Calculated properties

Compound  Space group  System  Functional  Remark  Longitudinal speed of sound in a polycrystal [km/s]  Transverse speed of sound in a polycrystal [km/s]  Elastic Debye temperature [K]
monoclinic Sn₂Se₃S  C2  -  GGA-PBEsol  -  2.230  1.271  136.0
Al4N3P  Cm  -  LDA  -  9.365  5.150  739.0
monoclinic VMoSi₃Ge  Cm  -  GGA-PBEsol  -  7.911  4.927  681.9
cubic TaOs₂In  Fm3̄m  -  MACE-MPA-0 (machine-learned potential)  -  4.770  2.337  308.7
cubic Ba₂LuAsO₆  Fm3̄m  -  GGA-PBEsol  -  6.065  3.522  490.6
MgCdHg2S4  Pm  -  GGA-PBEsol  -  3.787  1.702  196.9
orthorhombic Al₄P₂AsSb  Amm2  -  GGA-PBEsol  -  6.137  3.433  400.0
zinc-blende MgSe  -  at 1 GPa  PET-OMAD-S (machine-learned potential)  -  4.372  1.818  207.8
monoclinic Cs₂InGaSe₄  C2  -  LDA  -  2.365  1.257  130.3
InAl4Sb4P  Cm  -  SevenNet-l3i5 (machine-learned potential)  -  4.234  2.181  236.2
cubic AlVO₄  F4̄3m  -  MACE-MPA-0 (machine-learned potential)  -  8.255  3.444  414.7
monoclinic Na₃CuAgAuC₆  Cm  -  GGA-PBEsol  -  4.378  2.396  305.5
tetragonal K₂SCl₄IBr  I4  -  GGA-PBEsol  -  2.561  1.303  142.6
tetragonal La₆CuAuGa₄  I4/mmm  -  GGA-PBEsol  -  3.300  1.494  171.1
Sr2PdSn3  Cm  -  GGA-PBEsol  -  3.683  2.041  226.3
W2VMo3Cr2  I4mm  -  HSE  -  6.279  3.369  462.6
monoclinic AlB₃P₄  Cm  -  GGA-PBEsol  -  9.787  6.006  826.2
FeAu7  Fm-3m  -  EAM (force field)  not the ground state  3.533  1.452  193.3
triclinic In₃GaS₂Te₄  P1  -  GGA-PBEsol  -  2.715  1.574  164.6
monoclinic Hf₂ZrZn₃Al₆  C2/m  -  GGA-PBEsol  -  5.735  3.493  453.5
cubic Mg₃HgTe₄  P4̄3m  -  PET-OMAD-S (machine-learned potential)  -  3.224  1.334  139.2
monoclinic W₂SiGe₃  C2  -  GGA-PBEsol  -  5.267  2.833  385.7
cubic Sc₃Ga  Pm3̄m  -  SevenNet-0 (machine-learned potential)  -  4.641  1.718  209.5
orthorhombic CrCo₅  Cmmm  -  GGA-PBEsol  doubtful  6.534  3.803  577.1